[r2SCAN on HSE06 geometries] monoclinic HfO2 (P21/c), Sn on Hf's site next to Ti on Hf's site, charge -1, spin 1/2, about C1 symmetry, nucleus: O with 1 Ti at 2.02 Å and 2 Hf at 2.03 to 2.09 Å, 2.02 Å from the atom with the most spin (remark: in a test radical the isotropic part was over 25% off the all-electron value): isotropic hyperfine interaction with the oxygen-17 nucleus = 2.99 MHz, uniaxial hyperfine constant b of the oxygen-17 nucleus (A∥ = a + 2b) = -1.88 MHz
[DD-PBE0 on HSE06 geometries] α-aluminum(III) oxide, Pt substituting for Al (Pt_Al), charge -2, spin 1/2, about C1 symmetry, nucleus: O with 3 Al at 1.76 to 1.89 Å and 1 Pt at 2.02 Å, 2.02 Å from the atom with the most spin (remark: this charge is never the stable one): isotropic hyperfine interaction with the oxygen-17 nucleus = -7.06 MHz, uniaxial hyperfine constant b of the oxygen-17 nucleus (A∥ = a + 2b) = -5.98 MHz, electric quadrupole interaction constant eQV_zz/h of O-17 = 1.71 MHz, ∫(ρ↑ − ρ↓) dV over the atom's Voronoi cell = 0.036 electrons
[HSE06] HfZrO4 (Pc), Al on Hf's site next to N on O's site, polar orthorhombic phase, Hf and Zr in alternate (001) planes, charge +3, spin 1/2, on the O site with 2 Hf and 1 Zr at a mean 2.11 Å, about C1 symmetry, nucleus: O with 1 Al at 1.89 Å, 1 Hf at 2.15 Å and 2 Zr at 2.23 to 2.28 Å, 2.61 Å from the atom with the most spin: isotropic hyperfine interaction with the oxygen-17 nucleus = -0.82 MHz, uniaxial hyperfine constant b of the oxygen-17 nucleus (A∥ = a + 2b) = -1.97 MHz, electric quadrupole interaction constant eQV_zz/h of O-17 = -1.85 MHz, quadrupolar asymmetry parameter η_Q = 0.54, ∫(ρ↑ − ρ↓) dV over the atom's Voronoi cell = 0.010 electrons, integrated p spin density inside the atomic PAW sphere = 0.007 electrons